- Ti2N (space group P4_2/mnm, no. 136), S bound to the N vacancy: r2SCAN meta-GGA (remark: not checked against measurements; the lowest interstitial has a host atom off its site, which may take a high barrier to reach; in the undisturbed crystal it would dissolve less, bind to vacancies more strongly and perhaps move faster) log10 of the vacancies per host atom needed to trap half of the S (100 °C) -25.6, log10 of the vacancies per host atom needed to trap half of the S (400 °C) -14.0, log10 of the vacancies per host atom needed to trap half of the S (800 °C) -8.6
- WN (space group Pm-3m, no. 221), S bound to the N vacancy: r2SCAN meta-GGA (remark: not checked against measurements; the lowest interstitial has a host atom off its site, which may take a high barrier to reach; in the undisturbed crystal it would dissolve less, bind to vacancies more strongly and perhaps move faster) log10 of the vacancies per host atom needed to trap half of the S (100 °C) -44.5, log10 of the vacancies per host atom needed to trap half of the S (400 °C) -24.5, log10 of the vacancies per host atom needed to trap half of the S (800 °C) -15.2
- VSi2 (space group P6_222, no. 180), S bound to the Si vacancy: PBEsol on rescaled r2SCAN geometries (remark: not checked against measurements) log10 of the vacancies per host atom needed to trap half of the S (100 °C) -94.2, log10 of the vacancies per host atom needed to trap half of the S (400 °C) -52.6, log10 of the vacancies per host atom needed to trap half of the S (800 °C) -33.2